Simulation summary

1. bare TiN(100) slab, reaction MoO2Cl2 → MoO2Cl* + Cl* at a full inhibitor layer of butanoic acid (bound by nPrCOOH → C4H7O2* + ½ H2; 5.6 per nm²), 10 Pa gas pressure, 1.78 nm² cell: transition-state theory on r2SCAN+rVV10 (remark: not checked against measurements; from a constrained structure, not a true saddle; its electronic state is in doubt; the adsorbed precursor is ionized, so this holds only at about one per cell; with estimated vibrations) Arrhenius parameter E_a for the rate constant from the adsorbed state at 400 °C 3.13 eV, log10 of the pre-exponential factor for the reaction from the adsorbed state in s⁻¹ at 400 °C 10.5, decadic logarithm of the rate coefficient in s⁻¹ for reaction out of the adsorbed state at 400 °C -12.9
2. bare W(110) surface, reaction HfCl4 → HfCl3* + Cl* at a full inhibitor layer of bis(dimethylamino)dimethylsilane (bound by SiMe2(NMe2)2 → SiC4H12N* + C2H6N*; 1.3 per nm²), 10 Pa gas pressure, 1.48 nm² cell: transition-state theory on optB88-vdW//r2SCAN+rVV10 (remark: not checked against measurements; from a constrained structure, not a true saddle; the inhibitors move aside, over an unknown barrier; the top may be a constrained point on the way into the layer; with estimated vibrations) Arrhenius parameter E_a for the rate constant from the adsorbed state at 250 °C 0.22 eV
3. amorphous HfO2 surface with an OH density of 6.7 nm⁻², reaction O-H* + Hf(NO3)4 → O-Hf(NO3)3* + HNO3 at a full inhibitor layer of (dimethylamino)trimethylsilane (bound by SiMe3(NMe2) + H* → SiC3H9* + C2H7N; 2.5 per nm²), less one molecule per cell,, 10 Pa gas pressure, 1.19 nm² cell: transition-state theory on HSE06-D3(BJ)//r2SCAN+rVV10 (remark: not checked against measurements; from a constrained structure, not a true saddle; one patch of a glass that a learned potential made; the true top may be higher; with estimated vibrations) Arrhenius parameter E_a for the rate constant from the adsorbed state at 250 °C 1.43 eV, decadic logarithm of the rate coefficient in s⁻¹ for reaction out of the adsorbed state at 250 °C 0.1, decadic logarithm of the reaction probability per incident molecule at 250 °C -2.6
4. amorphous SiO2 surface with an OH density of 4.1 nm⁻², reaction O-H* + Hf(NMe2)4 → O-Hf(NMe2)3* + HNMe2 (Hf(NMe2)4 = tetrakis(dimethylamido)hafnium) at a full inhibitor layer of (dimethylamino)dimethyl(octyl)silane (bound by SiMe2(nOct)(NMe2) + H* → SiC10H23* + C2H7N; 2.8 per nm²), less one molecule per cell,, 10 Pa gas pressure, 1.45 nm² cell: transition-state theory on HSE06-D3(BJ)//r2SCAN+rVV10 (remark: not checked against measurements; one patch of a glass that a learned potential made; the reference layer relaxed to a lower form; the slab has a lower form; with estimated vibrations) Arrhenius parameter E_a for the rate constant from the adsorbed state at 250 °C 0.72 eV, decadic logarithm of the rate coefficient in s⁻¹ for reaction out of the adsorbed state at 250 °C 1.9, log10 k_r (reverse reaction, k_r in s⁻¹) at 250 °C 2.4, decadic logarithm of the reaction probability per incident molecule at 250 °C -10.1